polar orthorhombic (Pca21) ZrO2 with Y on 6.25% of the cation sites, compensating vacancies on 1.56% of the O sites and uncompensated vacancies on 1.56% of the O sites, stress-free, one quasi-random Zr30Y2O62 cell, single domain, axis 1 the long one and 3 along the polarization as counted from fluorite; DFT-r2SCAN (remark: not checked against measurements); piezoelectric constant d33 -2.3 pm/V; piezoelectric constant d31 -1.6 pm/V; piezoelectric constant d32 -2.9 pm/V; piezoelectric constant d15 -2.2 pm/V; piezoelectric constant d24 9.7 pm/V; piezoelectric constant d33,f of a clamped film (along c) -3.75 pm/V
polar orthorhombic (Pca21) ZrO2 with Sc on 3.12% of the cation sites and F on 1.56% of the anion sites, stress-free, one quasi-random Zr31ScO63F cell, single domain, axis 1 the long one and 3 along the polarization as counted from fluorite; DFT-PBEsol (remark: not checked against measurements); piezoelectric constant d33 -2.3 pm/V; piezoelectric constant d31 -2.3 pm/V; piezoelectric constant d32 -3.0 pm/V; piezoelectric constant d15 -3.2 pm/V; piezoelectric constant d24 9.2 pm/V; piezoelectric constant d33,f of a clamped film (along c) -4.09 pm/V